First-principles data

The (11-20) face of NaO (sodium peroxide) (space group P6₃/mmc) (3.7-Å-thick slab) was studied in HISS, where its electron affinity equals 0.75 eV.
Within r2SCAN+rVV10, BaScAgS₂Se (110) (space group Cmcm) (3.8-Å-thick slab) is found to have an electron affinity of 3.42 eV.
In₄AlP₂Sb₃ (010) (space group Imm2) (4.4-Å-thick slab) was studied in WC, where its electron affinity equals 4.04 eV.
ordered PbS₀.₇₅Se₀.₂₅ (010) (space group P2₁/m) (10.5-Å-thick slab) was studied in PBEsol, where its electron affinity equals 3.89 eV.
Within HSE06, Ag₂Cu₃F₈ (110) (space group C2/m) (15.3-Å-thick slab) (remark: doubtful: the cells may differ in a second way, such as a distortion that only some of them made, so their differences needn't come from the stated change) is found to have an electron affinity of 4.46 eV.
Cs₂MoOCl₅ (100) (space group I4mm) (10.7-Å-thick slab) was studied in HSE12s, where its electron affinity equals 4.15 eV.
Within HISS, β-lanthanum disulfide (100) (12.1-Å-thick slab) is found to have an electron affinity of 3.33 eV.
Cu₂SnS₂Se (110) (space group Cmc2₁) (5.8-Å-thick slab) was studied in r2SCAN, where its electron affinity equals 4.40 eV.
Within HSE06, SrPtO₃ (11-20) (space group R-3) (11.1-Å-thick slab) is found to have an electron affinity of 3.26 eV.
Within LDA, a two-dimensional (2D) nanosheet of WSTe (space group R3m) (1L) (remark: doubtful) is found to have an electron affinity of 4.67 eV.
A two-dimensional (2D) nanosheet of In₂Ga₂S₃Se was studied in HSE06@PBE (remark: doubtful), where its electron affinity equals 4.04 eV.
perovskite ScVO₃ (001) (5.0-Å-thick slab) was studied in HSE06, where its electron affinity equals 2.79 eV.